First-principles data

DFT (r2SCAN) run on thallium silver sulfide (TlAg₃S₂) (Pbcn) finished: conduction-band density-of-states effective mass = 0.34 m_e, effective density of states for electrons at T = 300 K = 5e+18 per cm³, spacing of the two lowest CBs = 0.46 eV, hole effective mass = 0.88 m_e, density of states effective mass of holes = 1.6 m_e, N_v at 300 K = 5.2e+19 per cm³
DFT (r2SCAN) run on Hf2Zr6Co3Au (C222) finished: density of states at the Fermi level with spin-orbit coupling = 1.02 per eV per atom
r²SCAN+rVV10 run on KCaInTe3 (Cmcm) finished: atomic volume = 35.5 A^3/atom
DFT (r2SCAN) run on WMnP2 (P63/mmc) finished: ε″ (interband, 0.5 eV) = 45, ε″ (interband, 0.75 eV) = 38, ε″ (interband, 1 eV) = 32, ε″ (interband, 1.25 eV) = 24, ε″ (interband, 1.5 eV) = 21, ε″ (interband, 2 eV) = 19
DFT (r2SCAN) run on Sr-Sc-Pd compound SrSc₂Pd₉ (R-3m) finished: ε″ (interband, 3 eV) = 14, ε″ (interband, 5 eV) = 5.5
DFT (r2SCAN) run on ordered Hf₁.₅Zr₀.₅CTe (P3m1) finished: shear elastic modulus = 102 GPa, Young's modulus (Y) = 249 GPa, ν = 0.22, volumetric mass density = 10.6 g/cm^3, bulk modulus −V(∂P/∂V) = 148 GPa, elastic anisotropy index Aᵁ = 0.04
DFT (r2SCAN) run on KLiPO₃F·H₂O (P2₁/c) finished: electron eff. mass (8° off the (100) normal) = 0.57 m_e, electron mass transverse to that direction = 0.54 m_e
r²SCAN+rVV10 run on SrYBr5 (P21/m) finished: effective hole mass along a direction tilted 19° from the normal to the b–c plane = 1.4 m_e, m* of holes at 19° from the c-axis = 9.5 m_e, b-axis hole mass m_h,b = 11 m_e